| crystal | symmetry | case | theory | remark | quadrupole coupling eQVzz/h of ¹¹⁵In [MHz] | net spin on the atom (in its Voronoi cell) [electrons] |
|---|---|---|---|---|---|---|
| InGaZnO4 (IGZO) | #10 | Hf–O defect pair (Hf(In)–O(i)), Ga and Zn ordered in rows, charge 0, spin 1/2, on the In site with 6 O at a mean 2.19 Å, about Cs symmetry, nucleus: In with 6 O at 2.13 to 2.28 Å, 3.04 Å from the atom with the most spin, mean of 2 alike | r2SCAN on HSE06 geometries | this charge is never the stable one | -184 | -0.001 |
| c-indium sesquioxide | - | In vacancy (V(In)), charge +2, spin 3/2, on the In site with 6 O at a mean 2.19 Å, about C2 symmetry, nucleus: In with 5 O at 2.10 to 2.19 Å, 4.57 Å from the atom with the most spin, mean of 2 alike | r2SCAN on HSE06 geometries | a lower, rearranged state exists; the state is in doubt; the ground state is unsure | 274 | -0.001 |